When interstitial H in amorphous InGaZnO4 (cooled at 270 K/ps) (168-atom sample no. 8) is calculated with HSE06 + transition-state theory with r2SCAN prefactors (remark: a learned potential made the glass; the activation energy is too high, to judge by measurements), the log D (base 10, D in cm²/s) at 100 °C with E_F pinned at the CBM and trapping in the -1 charge state is -16.3, the log D (base 10, D in cm²/s) at 200 °C with E_F pinned at the CBM and trapping in the -1 charge state is -13.2, the log D (base 10, D in cm²/s) at 300 °C with E_F pinned at the CBM and trapping in the -1 charge state is -11.2 and the log D (base 10, D in cm²/s) at 400 °C with E_F pinned at the CBM and trapping in the -1 charge state is -9.8.